Computed values

Crystal, System, Theory, Remark, Average ΔE of reaction over the coverage range from zero to the present coverage [eV]
"H-adsorbed β-Si3N4(0001) (rearranged, initially bare, 18.7 atoms/nm²)", "reaction H(g) → H(surface), 1.50 nm² cell", r2SCAN+rVV10, "not checked against measurements; a rebuilt layer, which a real surface needn't reach; its edge-sharing tetrahedra may be unusually reactive", -3.08
"initially bare 4H-SiC(11-20), after adsorbing 3.7 I per nm²", "reaction HI(g) → I(surface) + 1/2 H2(g), 1.07 nm² cell", rev-vdW-DF2//r2SCAN+rVV10, r2SCAN+rVV10 missed its lab check on metals, -1.48